{"formula": "MoW3O12", "sg": "Pm", "case": "+0.8% isotropic strain within the (001) plane", "xc": "HSE06 hybrid DFT", "remark": "without LO-TO splitting", "highest optical phonon frequency at Γ [cm-1]": 1066}
{"formula": "KRbLaBiSe4", "sg": "P2/m", "xc": "DFT (PBEsol)", "remark": "without LO-TO splitting", "highest optical phonon frequency at Γ [cm-1]": 166}
{"formula": "Sr2Zn2OSe2F2", "sg": "I4/mmm", "xc": "DFT (PBEsol)", "remark": "without LO-TO splitting", "highest optical phonon frequency at Γ [cm-1]": 416}
{"formula": "Lu2CuAl3", "sg": "Cm", "xc": "MACE-MPA-0 (machine-learned potential)", "remark": "without LO-TO splitting", "highest optical phonon frequency at Γ [cm-1]": 332}